{"compound": "gaseous Sc(CH3NC(CH3)NCH2)Cp2", "method": "ωB97M-V//ωB97X-D3(BJ)", "multiplicity of the most stable spin state": 2}
{"compound": "gaseous Cr(C6H6)(CO)2", "system": "name: (benzene)dicarbonylchromium", "method": "ωB97M-V//ωB97X-D3(BJ)", "remark": "a ground state's spin is unsure", "ground state multiplicity M": 3}
{"compound": "gaseous RuH3F2", "method": "ωB97M-V//ωB97X-D3(BJ)", "multiplicity of the most stable spin state": 2}
{"compound": "gaseous Mo(CH3)3Cl2", "method": "ωB97M-V//ωB97X-D3(BJ)", "multiplicity of the most stable spin state": 2}